Computed values

Pt2B (P63/mmc), (10-10) facet, 5.1 Å film
functional: DFT-PBE
mean distance to the closest neighbouring atom: 2.070 angstrom
film thickness measured between the outermost atomic centers: 4.043 angstrom
min. internuclear distance: 2.064 angstrom

CrOCl (Pmmn), sheet, 1 layer
functional: rev-vdW-DF2
mean distance to the closest neighbouring atom: 2.091 angstrom
thickness excluding van der Waals radii: 5.088 angstrom
lattice constant a: 3.182 angstrom
cell parameter along the b axis: 3.851 angstrom

Co2GeSi (P21), (100) surface, 9.0 Å film
functional: DFT-PBEsol
mean distance to the closest neighbouring atom: 2.311 angstrom
film thickness measured between the outermost atomic centers: 7.654 angstrom
min. internuclear distance: 2.261 angstrom

CrB-type BaPb, (001) facet, 9.6 Å film
functional: DFT-PBEsol
mean distance to the closest neighbouring atom: 3.340 angstrom
film thickness measured between the outermost atomic centers: 7.425 angstrom
min. internuclear distance: 3.017 angstrom